Relaxed structures from a DFT study of an Al vacancy near the interface of pseudomorphic Al0.5Ga0.5N on GaN(0001)

They can include metastable forms and reference structures, such as a clean host or a free molecule. Learned potentials proposed many of the starting structures, and made any amorphous part.

A periodic cell (Al39Ga120N160, charge +2, net moment 1 μB), relaxed in r2SCAN:
319
Lattice="12.7344 0 0 0 11.0283 0 0 0 25.6158" pbc="T T T"
N 0.004 1.828 0.722
N 3.18 1.826 0.681
N 6.367 1.828 0.729
N 9.551 1.826 0.677
N 1.59 4.58 0.676
N 4.774 4.583 0.73
N 7.957 4.583 0.684
N 11.148 4.583 0.722
N -0.001 7.341 0.683
N 3.184 7.343 0.733
N 6.364 7.341 0.688
N 9.553 7.343 0.729
N 1.594 10.102 0.727
N 4.772 10.1 0.684
N 7.96 10.101 0.732
N 11.142 10.101 0.678
Ga 4.768 0.907 1.346
Ga 11.138 0.907 1.34
Ga 3.175 3.661 1.345
Ga 9.547 3.663 1.337
Ga 1.585 6.417 1.341
Ga 7.954 6.421 1.343
Ga 6.36 9.178 1.345
Ga 12.729 9.179 1.34
Ga 1.596 0.913 1.357
Ga 7.965 0.914 1.353
Ga 0.006 3.668 1.353
Ga 6.371 3.669 1.356
Ga 4.78 6.425 1.357
Ga 11.148 6.425 1.35
Ga 3.188 9.185 1.356
Ga 9.558 9.185 1.351
N 1.593 0.919 3.31
N 4.77 0.917 3.304
N 7.958 0.92 3.307
N 11.141 0.917 3.297
N 0.002 3.674 3.308
N 3.179 3.671 3.303
N 6.365 3.674 3.31
N 9.548 3.673 3.295
N 1.588 6.427 3.299
N 4.775 6.43 3.31
N 7.956 6.431 3.299
N 11.143 6.432 3.303
N 3.183 9.191 3.31
N 6.362 9.188 3.302
N 9.552 9.19 3.304
N 12.732 9.188 3.298
Ga 3.182 1.837 3.943
Ga 6.363 1.835 3.936
Ga 9.551 1.838 3.932
Ga 12.733 1.836 3.936
Ga 1.592 4.594 3.941
Ga 4.771 4.592 3.937
Ga 7.959 4.595 3.933
Ga 11.14 4.594 3.929
Ga -0.001 7.351 3.933
Ga 3.18 7.35 3.931
Ga 6.367 7.351 3.936
Ga 9.549 7.351 3.93
Ga 1.589 10.109 3.936
Ga 4.774 10.11 3.941
Ga 7.958 10.107 3.93
Ga 11.142 10.108 3.933
N -0.001 1.843 5.899
N 3.181 1.845 5.908
N 6.36 1.842 5.901
N 9.549 1.845 5.89
N 1.592 4.602 5.904
N 4.769 4.6 5.902
N 7.957 4.602 5.891
N 11.139 4.603 5.889
N 3.18 7.36 5.892
N 6.365 7.359 5.895
N 9.549 7.359 5.89
N 12.732 7.36 5.891
N 1.588 10.119 5.9
N 4.772 10.119 5.904
N 7.957 10.114 5.891
N 11.14 10.115 5.891
Ga 1.589 0.927 6.532
Ga 4.769 0.927 6.534
Ga 7.958 0.924 6.516
Ga 11.137 0.923 6.517
Ga 3.18 3.681 6.534
Ga 6.367 3.684 6.517
Ga 9.549 3.684 6.517
Ga 12.727 3.685 6.517
Ga 1.588 6.445 6.52
Ga 4.771 6.444 6.519
Ga 7.958 6.44 6.518
Ga 11.14 6.441 6.519
Ga 3.179 9.196 6.52
Ga 6.367 9.197 6.519
Ga 9.549 9.196 6.52
Ga 12.729 9.197 6.519
N 1.591 0.937 8.514
N 4.763 0.935 8.517
N 7.956 0.931 8.479
N 11.135 0.929 8.477
N 3.179 3.684 8.515
N 6.366 3.692 8.482
N 9.547 3.691 8.477
N 12.725 3.694 8.48
N 7.957 6.447 8.48
N 1.586 6.456 8.484
N 4.769 6.453 8.485
N 11.14 6.451 8.483
N 3.177 9.202 8.486
N 6.366 9.204 8.482
N 9.549 9.204 8.484
N 12.729 9.206 8.48
Ga 3.176 1.853 9.138
Ga 6.375 1.857 9.096
Ga 9.548 1.855 9.102
Ga 12.713 1.859 9.098
Ga 1.574 4.622 9.094
Ga 4.782 4.619 9.096
Ga 7.962 4.612 9.104
Ga 11.132 4.615 9.107
Ga 3.177 7.368 9.116
Ga 6.37 7.366 9.104
Ga 9.547 7.367 9.11
Ga 12.726 7.374 9.113
Ga 1.583 10.112 9.105
Ga 4.772 10.108 9.102
Ga 7.958 10.122 9.107
Ga 11.14 10.123 9.112
N 6.376 1.863 11.066
N 9.545 1.865 11.061
N 12.7 1.869 11.059
N 1.57 4.64 11.057
N 4.786 4.633 11.067
N 7.959 4.616 11.067
N 11.13 4.623 11.07
N 3.175 7.381 11.089
N 6.373 7.371 11.068
N 9.545 7.372 11.075
N 12.727 7.388 11.081
N 1.58 10.115 11.073
N 4.772 10.104 11.073
N 7.955 10.128 11.074
N 11.146 10.129 11.076
N 3.175 1.862 11.221
Ga 4.836 0.896 11.646
Ga 3.173 3.786 11.637
Ga 1.498 0.905 11.659
Ga 7.971 0.938 11.691
Ga 11.118 0.938 11.712
Ga 6.375 3.703 11.688
Ga 9.547 3.697 11.706
Ga 12.716 3.706 11.693
Ga 7.961 6.449 11.704
Ga 1.573 6.473 11.71
Ga 4.779 6.475 11.693
Ga 11.137 6.459 11.702
Ga 3.166 9.216 11.72
Ga 6.377 9.198 11.704
Ga 9.553 9.209 11.697
Ga 12.725 9.215 11.734
N 1.579 0.977 13.648
N 7.975 0.959 13.65
Al 3.171 1.872 13.618
N 0.026 3.737 13.633
N 4.748 0.912 13.673
N 11.091 0.921 13.663
N 3.148 3.715 13.662
N 6.389 3.714 13.654
N 9.517 3.685 13.676
N 7.926 6.433 13.677
N 1.555 6.453 13.686
N 4.798 6.483 13.658
N 11.179 6.495 13.66
N -0.001 9.235 13.732
N 6.332 9.191 13.678
N 9.582 9.232 13.656
N 3.187 9.258 13.701
Ga 6.368 1.862 14.247
Al 1.565 4.629 14.23
Ga 4.781 4.628 14.238
Al 6.374 7.37 14.246
Al 4.776 10.117 14.248
Al 9.545 1.863 14.254
Ga 12.694 1.891 14.328
Al 7.961 4.615 14.253
Ga 11.141 4.631 14.27
Ga 3.172 7.383 14.268
Ga 9.55 7.378 14.269
Al 12.733 7.403 14.268
Ga 7.963 10.13 14.259
Al 11.137 10.148 14.265
Ga 1.599 10.218 14.345
N 9.456 1.842 16.143
N 1.53 4.618 16.134
N 6.342 7.331 16.147
N 6.349 1.857 16.22
N 12.562 1.984 16.183
N 4.794 4.625 16.213
N 7.904 4.579 16.151
N 11.146 4.687 16.226
N 3.209 7.388 16.238
N 9.566 7.396 16.231
N 12.705 7.411 16.171
N 4.761 10.061 16.151
N 7.981 10.139 16.226
N 11.095 10.114 16.161
N 1.681 10.267 16.444
Al 7.975 0.925 16.797
Ga 11.121 0.957 16.768
Al 6.369 3.683 16.803
Ga 9.546 3.685 16.784
Al 12.686 3.685 16.774
Ga 7.965 6.423 16.802
Ga 1.548 6.499 16.813
Al 4.797 6.475 16.796
Al 11.133 6.479 16.801
Ga 6.412 9.148 16.811
Al 9.551 9.209 16.8
Ga 4.976 0.739 16.899
Ga 3.135 4.019 16.884
Al 3.241 9.175 16.857
Ga 12.682 9.259 16.861
N 2.06 0.519 17.07
N 1.733 0.722 18.451
N 7.987 0.924 18.686
N 11.095 0.87 18.739
N 3.142 3.613 18.723
N 9.518 3.643 18.747
N 0.039 3.679 18.671
N 6.403 3.676 18.686
N 4.816 6.417 18.683
N 11.174 6.441 18.692
N 3.252 9.149 18.724
N 9.58 9.198 18.692
N 4.772 0.862 18.765
N 1.56 6.388 18.761
N 7.928 6.398 18.757
N 6.342 9.147 18.761
N 12.685 9.137 18.793
Ga 12.717 1.808 19.209
Al 3.197 1.781 19.27
Al 9.548 1.824 19.326
Al 1.554 4.569 19.345
Al 7.966 4.58 19.333
Ga 11.14 4.583 19.328
Al 6.373 7.323 19.345
Ga 9.556 7.345 19.343
Ga 7.973 10.098 19.348
Al 11.123 10.09 19.346
Ga 6.409 1.841 19.365
Ga 4.815 4.578 19.357
Ga 3.203 7.302 19.363
Al 12.715 7.315 19.352
Ga 1.603 9.987 19.359
Al 4.786 10.047 19.378
N 0.061 1.814 21.196
N 3.135 1.779 21.15
N 9.517 1.798 21.213
N 1.563 4.549 21.214
N 7.922 4.554 21.218
N 6.329 7.308 21.226
N 12.703 7.304 21.231
N 4.745 10.064 21.241
N 11.105 10.066 21.227
N 6.396 1.836 21.299
N 4.802 4.583 21.29
N 11.177 4.587 21.282
N 3.217 7.339 21.304
N 9.582 7.35 21.296
N 1.629 10.097 21.285
N 7.99 10.108 21.297
Ga 11.144 0.895 21.844
Al 0.007 3.641 21.838
Al 1.595 0.892 21.852
Ga 4.761 0.892 21.868
Al 7.971 0.901 21.878
Ga 3.169 3.634 21.86
Ga 9.543 3.65 21.867
Al 6.378 3.66 21.881
Ga 1.582 6.402 21.883
Al 4.782 6.412 21.885
Ga 7.953 6.406 21.876
Al 11.146 6.409 21.873
Al 3.194 9.163 21.884
Ga 6.368 9.159 21.887
Al 9.555 9.172 21.878
Ga 12.716 9.158 21.876
N 1.63 0.922 23.738
N 0.038 3.668 23.732
N 4.736 0.885 23.814
N 7.996 0.924 23.762
N 11.116 0.887 23.8
N 3.149 3.63 23.807
N 9.517 3.641 23.818
N 6.403 3.681 23.763
N 1.558 6.39 23.826
N 4.812 6.433 23.767
N 7.925 6.397 23.825
N 11.18 6.434 23.76
N 3.219 9.191 23.765
N 6.334 9.153 23.831
N 9.587 9.195 23.763
N 12.703 9.153 23.822
Ga 0.008 1.823 24.392
Al 3.178 1.817 24.405
Ga 6.373 1.825 24.399
Al 9.553 1.821 24.398
Al 1.586 4.568 24.396
Ga 4.779 4.577 24.401
Al 7.958 4.578 24.407
Ga 11.152 4.577 24.389
Ga 3.188 7.335 24.406
Al 6.365 7.332 24.413
Ga 9.558 7.338 24.399
Al 12.731 7.332 24.406
Ga 1.597 10.097 24.398
Al 4.772 10.091 24.407
Ga 7.966 10.097 24.404
Al 11.141 10.095 24.399

A periodic cell (Al39Ga120N160, charge +1, net moment 2 μB), relaxed in r2SCAN:
319
Lattice="12.7344 0 0 0 11.0283 0 0 0 25.6158" pbc="T T T"
N 0.001 1.839 0.732
N 3.18 1.837 0.686
N 6.368 1.839 0.734
N 9.548 1.837 0.688
N 1.589 4.594 0.688
N 4.776 4.596 0.734
N 7.956 4.594 0.688
N 11.143 4.596 0.733
N 3.184 7.353 0.734
N 6.365 7.351 0.688
N 9.552 7.353 0.733
N 12.732 7.351 0.689
N 1.593 10.111 0.732
N 4.773 10.108 0.688
N 7.96 10.11 0.734
N 11.14 10.109 0.688
Ga 4.769 0.916 1.346
Ga 11.136 0.916 1.346
Ga 3.177 3.673 1.346
Ga 9.544 3.673 1.346
Ga 1.585 6.43 1.347
Ga 7.953 6.43 1.345
Ga 6.361 9.187 1.346
Ga 12.728 9.188 1.346
Ga 1.596 0.922 1.358
Ga 7.963 0.922 1.358
Ga 0.004 3.679 1.358
Ga 6.372 3.68 1.358
Ga 4.78 6.437 1.358
Ga 11.147 6.436 1.358
Ga 3.188 9.194 1.358
Ga 9.555 9.193 1.358
N 1.592 0.92 3.309
N 4.772 0.918 3.302
N 7.96 0.921 3.309
N 11.14 0.918 3.302
N 0.001 3.677 3.309
N 3.18 3.675 3.302
N 6.368 3.678 3.309
N 9.548 3.675 3.302
N 1.589 6.432 3.303
N 4.776 6.435 3.309
N 7.956 6.432 3.301
N 11.143 6.435 3.309
N 3.184 9.192 3.309
N 6.364 9.19 3.302
N 9.552 9.192 3.309
N 12.732 9.19 3.302
Ga 3.183 1.839 3.94
Ga 6.365 1.838 3.936
Ga 9.551 1.839 3.939
Ga 12.732 1.838 3.937
Ga 1.591 4.596 3.94
Ga 4.773 4.595 3.936
Ga 7.959 4.596 3.939
Ga 11.141 4.595 3.936
Ga 0 7.353 3.94
Ga 3.182 7.352 3.936
Ga 6.367 7.353 3.939
Ga 9.549 7.352 3.936
Ga 1.59 10.109 3.937
Ga 4.775 10.11 3.94
Ga 7.957 10.109 3.936
Ga 11.142 10.11 3.94
N 3.182 1.839 5.897
N 6.365 1.838 5.894
N 9.55 1.839 5.895
N 12.733 1.838 5.895
N 1.591 4.595 5.896
N 4.774 4.595 5.894
N 7.958 4.596 5.895
N 11.141 4.595 5.894
N 3.182 7.353 5.894
N 6.366 7.353 5.895
N 9.549 7.352 5.893
N 12.733 7.353 5.896
N 1.59 10.11 5.895
N 4.774 10.11 5.896
N 7.957 10.109 5.893
N 11.142 10.11 5.896
Ga 1.59 0.919 6.525
Ga 4.774 0.92 6.525
Ga 7.957 0.919 6.523
Ga 11.141 0.92 6.525
Ga 3.183 3.677 6.525
Ga 6.366 3.677 6.523
Ga 9.549 3.677 6.524
Ga 12.732 3.676 6.525
Ga 1.591 6.434 6.523
Ga 4.774 6.434 6.524
Ga 7.958 6.434 6.525
Ga 11.14 6.434 6.524
Ga -0.001 9.191 6.525
Ga 3.181 9.19 6.525
Ga 6.367 9.19 6.524
Ga 9.548 9.19 6.524
N 1.59 0.92 8.488
N 4.774 0.92 8.484
N 7.957 0.919 8.483
N 11.141 0.92 8.483
N 3.183 3.676 8.484
N 6.366 3.677 8.483
N 9.548 3.677 8.481
N 12.731 3.676 8.486
N 1.59 6.435 8.481
N 4.774 6.434 8.484
N 7.957 6.433 8.482
N 11.14 6.434 8.484
N -0.001 9.191 8.484
N 3.181 9.191 8.486
N 6.367 9.19 8.481
N 9.548 9.19 8.483
Ga 3.183 1.839 9.111
Ga 6.367 1.839 9.109
Ga 9.549 1.84 9.108
Ga 12.731 1.838 9.113
Ga 1.591 4.598 9.106
Ga 4.775 4.596 9.11
Ga 7.958 4.597 9.111
Ga 11.138 4.596 9.111
Ga -0.001 7.352 9.109
Ga 3.181 7.351 9.111
Ga 6.367 7.353 9.11
Ga 9.547 7.352 9.113
Ga 1.589 10.109 9.113
Ga 4.777 10.109 9.106
Ga 7.956 10.109 9.112
Ga 11.14 10.109 9.107
N 3.184 1.84 11.077
N 6.366 1.839 11.071
N 9.549 1.841 11.067
N 12.73 1.838 11.081
N 1.591 4.601 11.065
N 4.775 4.596 11.072
N 7.959 4.596 11.07
N 11.136 4.596 11.073
N 3.18 7.35 11.074
N 0 7.352 11.068
N 6.369 7.354 11.069
N 9.545 7.351 11.075
N 1.587 10.109 11.082
N 4.779 10.108 11.064
N 7.954 10.108 11.074
N 11.139 10.109 11.065
Ga 1.589 0.921 11.688
Ga 4.781 0.914 11.693
Ga 7.959 0.919 11.694
Ga 11.131 0.915 11.697
Ga 3.181 3.686 11.693
Ga 6.368 3.678 11.696
Ga 9.546 3.676 11.707
Ga 12.732 3.685 11.688
Ga 1.588 6.435 11.707
Ga 4.778 6.436 11.695
Ga 7.955 6.431 11.708
Ga 11.139 6.435 11.695
Ga 3.189 9.189 11.688
Ga 6.366 9.188 11.707
Ga 9.547 9.19 11.696
Ga 12.724 9.187 11.698
N 0.031 3.704 13.644
N 3.22 9.209 13.646
N 1.62 0.939 13.681
N 4.75 0.895 13.662
N 7.989 0.936 13.652
N 11.103 0.896 13.666
N 3.15 3.67 13.663
N 6.396 3.693 13.655
N 9.519 3.658 13.679
N 1.559 6.42 13.681
N 7.926 6.414 13.679
N 4.808 6.453 13.653
N 11.17 6.454 13.653
N 6.335 9.171 13.679
N 9.578 9.208 13.654
N 12.694 9.172 13.669
Al 3.196 1.847 14.194
Ga 12.725 1.843 14.227
Ga 1.589 10.107 14.229
Al 11.136 10.108 14.248
Ga 6.37 1.838 14.262
Al 9.546 1.838 14.25
Al 1.591 4.6 14.251
Ga 4.778 4.599 14.262
Al 7.958 4.595 14.257
Ga 11.139 4.6 14.263
Ga 3.188 7.353 14.263
Al 6.369 7.352 14.255
Ga 9.547 7.353 14.266
Al 12.73 7.353 14.252
Al 4.778 10.109 14.251
Ga 7.958 10.11 14.265
N 3.408 1.968 16.072
N 12.49 2.009 16.143
N 1.617 9.826 16.15
N 9.497 1.821 16.151
N 6.41 1.855 16.228
N 1.558 4.585 16.156
N 4.816 4.622 16.228
N 7.923 4.576 16.156
N 11.152 4.631 16.228
N 6.338 7.335 16.155
N 12.69 7.318 16.154
N 3.225 7.351 16.229
N 9.571 7.373 16.23
N 4.751 10.087 16.156
N 7.987 10.127 16.23
N 11.097 10.085 16.154
Ga 4.818 0.884 16.829
Al 7.96 0.915 16.801
Ga 11.075 0.883 16.823
Ga 3.174 3.732 16.828
Al 6.375 3.677 16.797
Ga 9.534 3.673 16.802
Al 12.727 3.758 16.823
Ga 1.585 6.442 16.806
Al 4.797 6.435 16.801
Ga 7.95 6.425 16.803
Al 11.126 6.443 16.802
Al 3.252 9.152 16.825
Ga 6.374 9.179 16.806
Al 9.539 9.187 16.8
Ga 12.667 9.157 16.825
N 7.993 0.937 18.693
N 0.035 3.708 18.701
N 6.402 3.695 18.692
N 4.814 6.455 18.694
N 11.172 6.455 18.694
N 3.228 9.206 18.703
N 9.584 9.211 18.693
N 4.754 0.897 18.77
N 11.099 0.895 18.768
N 3.154 3.669 18.77
N 9.517 3.656 18.762
N 1.559 6.416 18.764
N 7.926 6.414 18.763
N 6.335 9.172 18.765
N 12.691 9.164 18.769
N 1.623 0.934 18.951
Ga 6.388 1.847 19.346
Al 9.535 1.838 19.343
Ga 12.696 1.866 19.341
Ga 4.797 4.608 19.346
Al 7.954 4.594 19.337
Ga 11.136 4.607 19.346
Ga 3.196 7.345 19.348
Al 12.723 7.339 19.345
Al 6.366 7.351 19.341
Ga 9.553 7.358 19.343
Ga 1.597 10.06 19.346
Ga 7.966 10.113 19.344
Al 3.232 1.866 19.352
Al 1.588 4.598 19.352
Al 4.778 10.104 19.353
Al 11.129 10.102 19.351
N 3.156 1.822 21.236
N 9.513 1.818 21.229
N 1.556 4.577 21.234
N 7.923 4.574 21.226
N 6.332 7.332 21.229
N 12.697 7.329 21.23
N 4.741 10.088 21.235
N 11.105 10.088 21.234
N 0.023 1.86 21.302
N 6.399 1.856 21.3
N 4.808 4.614 21.3
N 11.171 4.614 21.299
N 3.216 7.368 21.301
N 9.58 7.371 21.299
N 1.622 10.117 21.305
N 7.99 10.127 21.3
Al 1.595 0.921 21.867
Ga 4.775 0.909 21.883
Al 7.963 0.92 21.878
Ga 11.125 0.911 21.88
Al 0.002 3.686 21.879
Ga 3.175 3.681 21.882
Al 6.373 3.68 21.877
Ga 9.538 3.671 21.877
Ga 1.581 6.431 21.88
Al 4.783 6.437 21.879
Ga 7.949 6.427 21.875
Al 11.143 6.436 21.878
Al 3.193 9.188 21.881
Ga 6.361 9.182 21.879
Al 9.552 9.191 21.878
Ga 12.718 9.18 21.882
N 1.627 0.94 23.759
N 4.741 0.899 23.831
N 7.994 0.94 23.767
N 11.107 0.899 23.83
N 0.035 3.697 23.767
N 3.149 3.657 23.831
N 6.403 3.697 23.766
N 9.515 3.656 23.829
N 1.557 6.414 23.831
N 7.924 6.413 23.828
N 4.811 6.454 23.767
N 11.178 6.454 23.767
N 3.219 9.21 23.768
N 6.333 9.17 23.83
N 9.585 9.211 23.767
N 12.699 9.17 23.831
Ga 0.005 1.841 24.401
Al 3.179 1.836 24.408
Ga 6.373 1.842 24.404
Al 9.546 1.837 24.41
Al 1.587 4.594 24.411
Ga 4.782 4.599 24.404
Al 7.955 4.594 24.409
Ga 11.146 4.598 24.403
Al 12.73 7.35 24.412
Ga 3.188 7.354 24.404
Al 6.364 7.35 24.41
Ga 9.554 7.355 24.402
Ga 1.596 10.113 24.401
Al 4.773 10.106 24.411
Ga 7.963 10.112 24.403
Al 11.137 10.107 24.41

A periodic cell (Al39Ga120N160, charge -1), relaxed in r2SCAN:
319
Lattice="12.7344 0 0 0 11.0283 0 0 0 25.6158" pbc="T T T"
N 0.001 1.84 0.72
N 3.179 1.838 0.675
N 6.367 1.841 0.729
N 9.547 1.839 0.683
N 1.588 4.596 0.681
N 4.776 4.597 0.728
N 7.955 4.596 0.684
N 11.142 4.598 0.728
N 3.184 7.354 0.728
N 6.364 7.352 0.684
N 9.55 7.354 0.729
N 12.731 7.352 0.682
N 1.592 10.113 0.72
N 4.772 10.109 0.682
N 7.959 10.112 0.73
N 11.139 10.109 0.682
Ga 1.595 0.923 1.343
Ga 4.766 0.918 1.333
Ga 7.962 0.923 1.349
Ga 11.137 0.918 1.333
Ga 0.004 3.679 1.345
Ga 3.176 3.673 1.332
Ga 6.37 3.68 1.349
Ga 9.544 3.675 1.337
Ga 1.585 6.431 1.335
Ga 4.778 6.437 1.348
Ga 7.952 6.431 1.337
Ga 11.146 6.438 1.349
Ga 3.185 9.196 1.345
Ga 6.36 9.189 1.337
Ga 9.555 9.195 1.349
Ga 12.729 9.19 1.332
N 1.592 0.921 3.3
N 4.771 0.919 3.294
N 7.959 0.921 3.304
N 11.139 0.919 3.294
N 0 3.678 3.301
N 3.18 3.675 3.293
N 6.367 3.678 3.304
N 9.547 3.676 3.296
N 1.588 6.433 3.295
N 4.776 6.435 3.303
N 7.956 6.433 3.297
N 11.143 6.435 3.304
N 3.184 9.193 3.301
N 6.364 9.19 3.296
N 9.551 9.192 3.304
N 12.731 9.19 3.293
Ga 3.183 1.839 3.934
Ga 6.364 1.838 3.932
Ga 9.551 1.839 3.935
Ga 12.732 1.838 3.93
Ga 1.591 4.596 3.934
Ga 4.772 4.595 3.932
Ga 7.959 4.596 3.937
Ga 11.141 4.595 3.932
Ga 0 7.354 3.935
Ga 3.181 7.353 3.931
Ga 6.367 7.353 3.936
Ga 9.549 7.352 3.933
Ga 1.589 10.11 3.93
Ga 4.774 10.111 3.934
Ga 7.957 10.11 3.932
Ga 11.143 10.111 3.934
N -0.001 1.838 5.887
N 3.183 1.839 5.889
N 6.366 1.838 5.888
N 9.55 1.839 5.89
N 1.591 4.596 5.889
N 4.774 4.595 5.888
N 7.959 4.596 5.891
N 11.141 4.595 5.888
N -0.001 7.353 5.889
N 3.182 7.353 5.887
N 6.367 7.352 5.891
N 9.549 7.352 5.889
N 1.59 10.11 5.886
N 4.774 10.11 5.889
N 7.958 10.11 5.888
N 11.142 10.11 5.89
Ga 1.59 0.919 6.526
Ga 4.774 0.92 6.526
Ga 7.958 0.919 6.526
Ga 11.142 0.92 6.527
Ga 3.183 3.676 6.527
Ga 6.366 3.676 6.527
Ga 9.55 3.677 6.528
Ga 12.733 3.676 6.527
Ga 1.591 6.434 6.525
Ga 4.774 6.433 6.526
Ga 7.958 6.433 6.528
Ga 11.141 6.433 6.527
Ga 0 9.191 6.527
Ga 3.181 9.191 6.526
Ga 6.367 9.191 6.526
Ga 9.55 9.19 6.527
N 1.59 0.919 8.479
N 4.774 0.92 8.478
N 7.958 0.918 8.481
N 11.142 0.92 8.478
N 3.183 3.676 8.479
N 6.367 3.676 8.481
N 9.55 3.676 8.48
N 12.733 3.676 8.48
N 1.591 6.434 8.476
N 4.774 6.433 8.481
N 7.959 6.432 8.481
N 11.142 6.433 8.482
N 0 9.191 8.478
N 3.181 9.19 8.48
N 6.368 9.189 8.477
N 9.549 9.189 8.481
Ga -0.001 1.837 9.123
Ga 3.182 1.838 9.12
Ga 6.366 1.838 9.12
Ga 9.552 1.839 9.12
Ga 1.591 4.597 9.117
Ga 4.774 4.594 9.121
Ga 7.96 4.595 9.122
Ga 11.141 4.594 9.123
Ga 0.001 7.353 9.119
Ga 3.181 7.351 9.121
Ga 6.367 7.352 9.12
Ga 9.549 7.351 9.123
Ga 1.59 10.11 9.123
Ga 4.776 10.109 9.115
Ga 7.957 10.108 9.121
Ga 11.143 10.11 9.118
N 3.183 1.838 11.069
N 6.366 1.837 11.072
N 9.553 1.839 11.069
N 12.732 1.836 11.074
N 1.592 4.599 11.065
N 4.775 4.594 11.073
N 7.961 4.594 11.073
N 11.139 4.593 11.075
N 3.181 7.349 11.073
N 9.548 7.35 11.076
N 0.002 7.353 11.068
N 6.37 7.352 11.07
N 1.589 10.11 11.075
N 4.779 10.107 11.06
N 7.956 10.107 11.075
N 11.143 10.11 11.065
Ga 1.59 0.92 11.723
Ga 4.774 0.914 11.713
Ga 7.96 0.919 11.71
Ga 11.142 0.917 11.724
Ga 0.003 3.676 11.713
Ga 3.179 3.677 11.716
Ga 6.367 3.675 11.713
Ga 9.55 3.673 11.724
Ga 1.589 6.433 11.725
Ga 4.775 6.433 11.712
Ga 7.957 6.43 11.722
Ga 11.145 6.434 11.712
Ga 3.185 9.192 11.709
Ga 6.364 9.188 11.72
Ga 9.553 9.191 11.71
Ga 12.731 9.19 11.722
N 3.225 9.209 13.646
N 1.623 0.937 13.67
N 4.753 0.89 13.662
N 7.991 0.936 13.656
N 11.108 0.894 13.674
N 0.036 3.7 13.652
N 3.149 3.668 13.666
N 6.397 3.69 13.662
N 9.522 3.656 13.687
N 1.562 6.422 13.686
N 4.809 6.45 13.658
N 7.929 6.411 13.684
N 11.174 6.452 13.658
N 6.34 9.168 13.682
N 9.58 9.206 13.659
N 12.694 9.173 13.671
Ga 0.012 1.834 14.321
Al 3.19 1.837 14.273
Ga 6.363 1.831 14.286
Al 9.556 1.833 14.273
Al 1.592 4.596 14.271
Ga 4.771 4.591 14.289
Al 7.959 4.59 14.271
Ga 11.153 4.593 14.288
Al 6.367 7.349 14.269
Al 0 7.36 14.275
Ga 3.188 7.361 14.288
Ga 9.554 7.352 14.281
Ga 1.596 10.118 14.313
Al 4.775 10.108 14.266
Ga 7.961 10.11 14.281
Al 11.144 10.11 14.268
N 3.374 1.939 16.094
N 6.421 1.849 16.24
N 9.486 1.817 16.165
N 12.531 1.989 16.192
N 1.558 4.585 16.165
N 4.824 4.628 16.242
N 7.925 4.576 16.166
N 11.152 4.641 16.242
N 3.24 7.34 16.242
N 6.343 7.335 16.164
N 12.682 7.313 16.166
N 9.57 7.376 16.24
N 1.628 9.868 16.176
N 4.754 10.082 16.162
N 7.988 10.123 16.24
N 11.098 10.086 16.163
Ga 4.76 0.904 16.815
Al 7.96 0.912 16.811
Ga 11.129 0.908 16.817
Ga 3.17 3.668 16.812
Al 6.37 3.671 16.8
Ga 9.545 3.666 16.804
Al 12.73 3.705 16.816
Ga 1.586 6.438 16.802
Al 4.795 6.43 16.809
Ga 7.951 6.426 16.808
Al 11.133 6.448 16.811
Al 3.203 9.175 16.808
Ga 6.361 9.185 16.808
Al 9.552 9.195 16.805
Ga 12.724 9.193 16.81
N 7.99 0.935 18.707
N 0.027 3.716 18.711
N 6.402 3.694 18.7
N 4.816 6.455 18.706
N 11.168 6.458 18.707
N 3.227 9.204 18.706
N 9.58 9.211 18.703
N 4.75 0.897 18.777
N 11.091 0.897 18.778
N 3.152 3.671 18.775
N 9.515 3.657 18.77
N 1.558 6.42 18.77
N 7.925 6.414 18.772
N 6.335 9.171 18.773
N 12.688 9.166 18.773
N 1.611 0.946 18.938
Al 3.184 1.844 19.319
Ga 6.372 1.841 19.336
Al 9.54 1.835 19.337
Ga 12.728 1.848 19.309
Al 1.586 4.596 19.337
Ga 4.783 4.601 19.334
Al 7.952 4.591 19.334
Ga 11.143 4.604 19.339
Ga 3.191 7.356 19.335
Al 6.363 7.351 19.339
Ga 9.553 7.36 19.34
Al 12.726 7.352 19.334
Ga 1.593 10.115 19.299
Al 4.768 10.108 19.339
Ga 7.963 10.113 19.34
Al 11.136 10.109 19.338
N 3.166 1.831 21.239
N 9.507 1.821 21.234
N 1.554 4.578 21.234
N 7.921 4.577 21.23
N 6.332 7.334 21.234
N 12.694 7.329 21.232
N 4.74 10.089 21.235
N 11.102 10.089 21.235
N 0.007 1.869 21.311
N 6.4 1.858 21.303
N 4.809 4.617 21.302
N 11.165 4.62 21.305
N 3.216 7.367 21.302
N 9.577 7.374 21.305
N 1.62 10.11 21.305
N 7.988 10.129 21.305
Al 1.591 0.924 21.816
Ga 4.768 0.916 21.864
Al 7.96 0.924 21.868
Ga 11.128 0.918 21.864
Ga 3.175 3.678 21.863
Al 6.37 3.68 21.866
Ga 9.539 3.673 21.865
Al 12.732 3.684 21.865
Ga 1.581 6.431 21.863
Al 4.779 6.437 21.867
Ga 7.948 6.429 21.866
Al 11.143 6.439 21.867
Al 3.185 9.191 21.863
Ga 6.356 9.187 21.867
Al 9.552 9.195 21.869
Ga 12.724 9.185 21.86
N 1.625 0.942 23.739
N 4.741 0.9 23.828
N 7.992 0.941 23.766
N 11.103 0.9 23.829
N 0.033 3.703 23.765
N 3.147 3.661 23.828
N 6.402 3.699 23.765
N 9.513 3.658 23.829
N 1.555 6.417 23.827
N 7.923 6.414 23.829
N 4.811 6.456 23.765
N 11.175 6.457 23.766
N 3.22 9.211 23.763
N 6.332 9.171 23.829
N 9.583 9.212 23.767
N 12.696 9.171 23.827
Ga 0.007 1.841 24.376
Al 3.175 1.836 24.386
Ga 6.37 1.842 24.39
Al 9.546 1.838 24.399
Al 1.587 4.597 24.396
Ga 4.778 4.599 24.389
Al 7.954 4.595 24.399
Ga 11.145 4.6 24.39
Ga 3.186 7.357 24.388
Al 6.363 7.352 24.399
Ga 9.553 7.357 24.391
Al 12.73 7.353 24.397
Ga 1.594 10.119 24.376
Al 4.771 10.109 24.397
Ga 7.962 10.114 24.391
Al 11.138 10.109 24.397
